According to the study of doping limits (r2SCAN, against HSE06's band edges), Ba8In8O19 [Cm, #8] has a CBM energy minus n-type Fermi-level pinning energy of 0.50 eV and a p-type Fermi-level pinning energy above the valence-band maximum of 1.07 eV.

According to the study of doping limits (r2SCAN+rVV10, against HSE06's band edges), HgZn3Te4 [Pmn21] has a CBM energy minus n-type Fermi-level pinning energy of 0.475 eV and a p-type Fermi-level pinning energy above the valence-band maximum of -0.58 eV.

According to the study of doping limits (r2SCAN, against HSE06's band edges), AgCd2AlO4 [I-42m, #121] has a CBM energy minus n-type Fermi-level pinning energy of -0.61 eV and a p-type Fermi-level pinning energy above the valence-band maximum of 1.47 eV.

According to the study of doping limits (r2SCAN+rVV10, against HSE06's band edges), NaSmTe2 [R-3m, #166] has a CBM energy minus n-type Fermi-level pinning energy of -0.50 eV, a p-type Fermi-level pinning energy above the valence-band maximum of 0.09 eV and a min(n-type doping limit below CBM, p-type doping limit above VBM) of -0.50 eV.

At the the study of doping limits (r2SCAN+rVV10, against HSE06's band edges) level, CuCd2GaSe4 [I-4, #82] shows a CBM energy minus n-type Fermi-level pinning energy of 0.14 eV, a p-type Fermi-level pinning energy above the valence-band maximum of 0.25 eV and a larger of the doping-limit offsets E_C − E_lim(n) and E_lim(p) − E_V of 0.25 eV.

At the the study of doping limits (r2SCAN, against HSE06's band edges) level, Ga2GeSe [I-42d, #122] shows a CBM energy minus n-type Fermi-level pinning energy of 0.14 eV, a p-type Fermi-level pinning energy above the valence-band maximum of 0.14 eV and a larger of the doping-limit offsets E_C − E_lim(n) and E_lim(p) − E_V of 0.14 eV.

At the the study of doping limits (r2SCAN+rVV10, against HSE06's band edges) level, MgCd4Se5 [I-4, #82] shows a CBM energy minus n-type Fermi-level pinning energy of -0.67 eV and a p-type Fermi-level pinning energy above the valence-band maximum of 0.05 eV.

According to the study of doping limits (r2SCAN+rVV10, against HSE06's band edges), K2Zn3S4 [Ibam, #72] has a CBM energy minus n-type Fermi-level pinning energy of 0.91 eV and a p-type Fermi-level pinning energy above the valence-band maximum of 0.51 eV.

At the the study of doping limits (r2SCAN+rVV10, against HSE06's band edges) level, AgInTeS [I2_12_12_1, #24] shows a CBM energy minus n-type Fermi-level pinning energy of 0.12 eV and a p-type Fermi-level pinning energy above the valence-band maximum of 0.22 eV.

At the the study of doping limits (r2SCAN, against HSE06's band edges) level, Hg3CdTe4 [P-43m, #215] shows a CBM energy minus n-type Fermi-level pinning energy of -0.69 eV, a p-type Fermi-level pinning energy above the valence-band maximum of -0.27 eV and a min(n-type doping limit below CBM, p-type doping limit above VBM) of -0.69 eV.

According to the study of doping limits (r2SCAN, against HSE06's band edges), Ba4MgSi2N6 [Fddd, #70] has a CBM energy minus n-type Fermi-level pinning energy of -0.15 eV, a p-type Fermi-level pinning energy above the valence-band maximum of 0.53 eV and a min(n-type doping limit below CBM, p-type doping limit above VBM) of -0.15 eV.

At the the study of doping limits (r2SCAN, against HSE06's band edges) level, CdAlSbTe [R3m, #160] shows a CBM energy minus n-type Fermi-level pinning energy of 0.27 eV and a p-type Fermi-level pinning energy above the valence-band maximum of 0.25 eV.